Simulation summary

an O vacancy in amorphous Ga2O3 (180-atom sample no. 5) was studied in r2SCAN + transition-state theory (remark: a learned potential made the glass; not checked against measurements), where its lg(D<sub>0</sub> / cm² s⁻¹), charge state +2, Arrhenius fit over 100–400 °C equals 0.4.